Calculated properties

Task: estimate the r2SCAN+rVV10 result for As2Cu3KLi2 (#166).
Answer: magnetic moment 0.0 μB/atom

Q: What does DFT-r2SCAN give for post-aragonite BaCO3?
A: The calculated band gap is 5.2 eV.